Q: What does vdW-DF-C09 give for a (100) slab of umangite (Cu3Se2) (t_film = 12.5 Å) (remark: doubtful: it includes the strain energy of another functional's geometry)?
A: The specific surface energy is 1.39 J/m².

Task: estimate the GGA-PBEsol result for the (10-10) surface of CsICl2 (space group R-3m) (3.6 Å film).
Answer: conduction band minimum below the vacuum level 3.73 eV

Q: What does GGA-PBE give for Pd4TeS7 (space group R3)?
A: The ρ is 5.769 g/cc, the mean nearest-neighbour distance is 2.255 Å, the cell length a is 8.587 Å, the c-axis lattice parameter is 10.52 Å, the average distance between Te and its 4 nearest neighbours is 2.575 Å and the average distance between S and its 4 nearest neighbours is 2.450 Å.

Q: What does GGA-PBE give for NbSiC2(11-20) (space group R3m) (t_film = 9.6 Å)?
A: The N(E) within ~0.2 eV of EF is 0.328 states/eV per atom.